DFT results

Q: What does PET-OMat-S (machine-learned potential) give for the (101) surface of ZrMnGe2 (zirconium manganese germanide) (space group #129) (thickness t = 10.4 Å)?
A: The surface energy σ is 1.58 J/m2.

Q: What does AM05 give for the (110) surface of NaPoSe2 (space group I41/amd) (8.4 Å film) (remark: doubtful: it includes the strain energy of another functional's geometry)?
A: The surface energy σ is 0.33 J/m2.

Q: What does r2SCAN meta-GGA give for the (110) surface of SnGe2Se2Te (space group #36) (thickness t = 5.7 Å)?
A: The surface energy σ is 0.08 J/m2.

Task: estimate the HSE06 hybrid DFT result for the (100) surface of Rb3NiO2 (rubidium nickel oxide) (space group #136) (thickness t = 9.3 Å) (remark: doubtful: it includes the strain energy of another functional's geometry).
Answer: surface energy σ 0.44 J/m2

Task: estimate the r2SCAN meta-GGA result for the (010) surface of Zr2VN3 (zirconium vanadium nitride) (space group #71) (thickness t = 4.5 Å) (remark: doubtful: it includes the strain energy of another functional's geometry).
Answer: surface energy σ 1.41 J/m2

Task: estimate the SevenNet-0 (machine-learned potential) result for the (001) surface of YPd4Sb2 (yttrium palladium antimonide) (space group #136) (thickness t = 4.3 Å).
Answer: surface energy σ 0.91 J/m2

Task: estimate the r2SCAN+SOC result for the (110) surface of Pt-Ag-Zn compound Pt4AgZn5 (space group #123) (thickness t = 8.0 Å) (remark: doubtful: it includes the strain energy of another functional's geometry).
Answer: surface energy σ 1.64 J/m2

Task: estimate the r2SCAN meta-GGA result for the (001) surface of ZrTiO4 (zirconium titanate) (space group #4) (thickness t = 15.3 Å).
Answer: surface energy σ 2.65 J/m2

Q: What does DFT (PBEsol) give for the (10-10) surface of Nb-Mo-Co compound NbMoCo4 (space group #164) (thickness t = 12.1 Å)?
A: The surface energy σ is 2.99 J/m2.

Task: estimate the PET-OMat-S (machine-learned potential) result for the (100) surface of Co-Cu-Al compound CoCu3Al5 (space group #119) (thickness t = 4.0 Å).
Answer: surface energy σ 0.94 J/m2

Task: estimate the r2SCAN meta-GGA result for the (11-20) surface of Nb4AuAlC2 (niobium gold aluminum carbide) (space group #187) (thickness t = 7.8 Å).
Answer: surface energy σ 2.55 J/m2

Task: estimate the DFT (PBEsol) result for the (110) surface of Zr3Ti2Ag (space group P4/mmm) (10.8 Å film).
Answer: surface energy σ 1.73 J/m2

Task: estimate the r2SCAN+SOC result for the (001) surface of Hf-Zn-Ga compound Hf3ZnGa3 (space group #12) (thickness t = 12.3 Å) (remark: doubtful: it includes the strain energy of another functional's geometry).
Answer: surface energy σ 2.04 J/m2

Task: estimate the r2SCAN meta-GGA result for the (10-11) surface of Au-Cu compound Au3Cu (space group #194) (thickness t = 10.1 Å).
Answer: surface energy σ 1.06 J/m2

Q: What does SCAN give for the (010) surface of Pb2SnS3 (lead tin sulfide) (space group #44) (thickness t = 8.8 Å) (remark: doubtful: it includes the strain energy of another functional's geometry)?
A: The surface energy σ is 0.30 J/m2.

Task: estimate the PET-OMAD-S (machine-learned potential) result for the (101) surface of TlSe-type KInS2 (thickness t = 12.6 Å).
Answer: surface energy σ 0.47 J/m2

Q: What does r2SCAN meta-GGA give for the (010) surface of Nb2NiAs (space group P21/m) (5.4 Å film)?
A: The surface energy σ is 2.31 J/m2.

Task: estimate the HSE12s result for the (100) surface of Sr-Pt-Ag-Ga compound SrPtAgGa2 (space group #129) (thickness t = 4.4 Å) (remark: doubtful: it includes the strain energy of another functional's geometry).
Answer: surface energy σ 0.87 J/m2

Q: What does HISS give for the (001) surface of TaRhP (tantalum rhodium phosphide) (space group #62) (thickness t = 3.6 Å) (remark: doubtful: it includes the strain energy of another functional's geometry)?
A: The surface energy σ is 2.47 J/m2.

Q: What does PET-OMAD-S (machine-learned potential) give for the (100) surface of Ru-Rh-Pt compound RuRh2Pt (space group #119) (thickness t = 3.8 Å)?
A: The surface energy σ is 2.55 J/m2.

Task: estimate the HSE06 hybrid DFT result for the (110) surface of La-Sc-Zn compound La2ScZn (space group #99) (thickness t = 10.0 Å) (remark: doubtful: it includes the strain energy of another functional's geometry).
Answer: surface energy σ 0.81 J/m2

Q: What does r2SCAN meta-GGA give for the (010) surface of Au-Ag-Ga compound Au2Ag7Ga2 (space group #12) (thickness t = 4.0 Å)?
A: The surface energy σ is 1.06 J/m2.

Q: What does DFT (PBEsol) give for the (10-11) surface of Pd-Cu-In compound Pd2CuIn4 (space group #166) (thickness t = 3.6 Å)?
A: The surface energy σ is 0.81 J/m2.

Task: estimate the BEEF-vdW result for the (100) surface of Fe2NiGa (space group I4/mmm) (6.9 Å film) (remark: doubtful: it includes the strain energy of another functional's geometry).
Answer: surface energy σ 1.92 J/m2

Q: What does SevenNet-l3i5 (machine-learned potential) give for the (100) surface of V-Pd compound V4Pd (space group #69) (thickness t = 10.7 Å)?
A: The surface energy σ is 2.38 J/m2.

Task: estimate the r2SCAN meta-GGA result for the (10-10) surface of Mn-Ni compound MnNi5 (space group #189) (thickness t = 7.4 Å).
Answer: surface energy σ 2.51 J/m2

Task: estimate the MACE-MPA-0 (machine-learned potential) result for the (101) surface of Hf-Zr-Fe compound Hf4ZrFe5 (space group #123) (thickness t = 9.1 Å).
Answer: surface energy σ 2.42 J/m2

Q: What does HSEsol give for the (001) surface of Ti5Se4 (titanium selenide) (space group #87) (thickness t = 6.9 Å) (remark: doubtful: it includes the strain energy of another functional's geometry)?
A: The surface energy σ is 1.52 J/m2.

Q: What does HISS give for the (110) surface of Sc-Cu-Sn compound Sc2Cu2Sn (space group #65) (thickness t = 15.8 Å) (remark: doubtful: it includes the strain energy of another functional's geometry)?
A: The surface energy σ is 1.52 J/m2.

Q: What does r2SCAN meta-GGA give for the (100) surface of Mg-In-Sn compound Mg7InSn2 (space group #139) (thickness t = 4.8 Å)?
A: The surface energy σ is 0.64 J/m2.

Task: estimate the HISS result for the (100) surface of CdZnO2 (cadmium zinc oxide) (space group #33) (thickness t = 11.8 Å) (remark: doubtful: it includes the strain energy of another functional's geometry).
Answer: surface energy σ 0.92 J/m2

Q: What does optB88-vdW give for the (110) surface of Pt2Ni3 (space group I4/mmm) (7.6 Å film) (remark: doubtful: it includes the strain energy of another functional's geometry)?
A: The surface energy σ is 2.37 J/m2.